r2SCAN with half a core hole run on amorphous InGaZnO4 with a low mass density of 5.53 g cm⁻³, mean spectrum of 8 random O atoms, non-defective cell, melt-quench realization 1, spectrum broadened by 1 eV, photon energies calibrated using the experimental ZnO peak (remark: not checked against measurements; a learned potential made the glass) finished: peak cross-section of the O K-edge absorption (1st of 2 peaks) = 0.95 Mb, peak cross-section of the O K-edge absorption (2nd of 2 peaks) = 0.86 Mb